Computed values

cubic AgCr4NiS8 [F-43m] by r²SCAN (remark: doubtful) → incompressibility 90 GPa
orthorhombic TlIn4I4Br [Immm] by GGA-PBEsol → enthalpy of formation -0.6 eV/atom
tetragonal ordered In0.5Ga0.5As0.5Sb0.5 [P4mm] by HSE06 → mean atomic volume 26 A^3/atom
ScTeSe [Cm] by rev-vdW-DF2 → near-Fermi-level density of states (DOS, window half-width ≈ 0.4 eV) 0.150 states/eV per atom
monoclinic In3GaN2SbP [Cm] by GGA-PBEsol → near-Fermi-level density of states (DOS, window half-width ≈ 0.2 eV) 0.128 states/eV per atom, isotropic shear modulus μ (Hill approximation) 30.06 GPa, Hill-averaged Young's modulus 80.23 GPa, VRH Poisson's ratio 0.334, estimated Vickers hardness (empirical correlation) 4.539 GPa, polycrystalline longitudinal elastic wave velocity vl 4.482 km/s
cubic CoCu4Sn [F-43m] by MS1 (remark: not the ground state; doubtful: the cell isn't fully relaxed) → near-Fermi-level density of states (DOS, window half-width ≈ 0.2 eV) 0.956 states/eV per atom, electron spin polarization in an energy window around EF -60.69 %, maximum local spin moment 1.738 Bohr magnetons
triclinic ordered HfS2Br0.5Cl1.5 [P1] by LDA → theoretical Eg 1.5 eV
Ti2As3S [P4mm] by r²SCAN → mean atomic volume 17 A^3/atom
fluorite-type SrCl2 [Fm-3m], +2.4% biaxial strain in the (111) plane, other dimensions held by r²SCAN → strain energy 6.741 meV/atom, avg. in-plane stress (+ = tension) 1.748 GPa
monoclinic Sc2InYN4 [P2/m] by SG4 → enthalpy of formation -1.3 eV/atom
trigonal SrMg2N2 [P-3m1], -1.5% axial strain in the [1-100] direction by r²SCAN → strain energy 1.904 meV/atom, tension-positive uniaxial stress -2.722 GPa
tetragonal ordered TiPtSi0.5Ge0.5 [P-4m2] by mBEEF → mean atomic volume 17 A^3/atom
CdZn3Se3Te [Cm], +3% uniaxial strain along [001] by MN12-SX → theoretical direct band gap 1.116 eV
Mo3TiV2C6 [P3m1] by PET-OMAD-S (machine-learned potential) (remark: without LO-TO splitting) → highest-frequency Γ mode without LO–TO splitting 708 cm-1
monoclinic ordered Mg0.5Zn0.5BeSe0.5S1.5 [Cm] by r2SCAN+D3(BJ)-ATM → hole effective mass mh* harmonically averaged over directions 0.509 m_0, highest Gamma-point phonon wavenumber of the calculated cell 551.6 cm-1, formation energy referenced to the P-42m phases of MgBe2ZnSe4 and MgBe2ZnS4 8.236 meV/atom
rhombohedral Mg2BiSbO6 [R-3] by r²SCAN → mean atomic volume 13 A^3/atom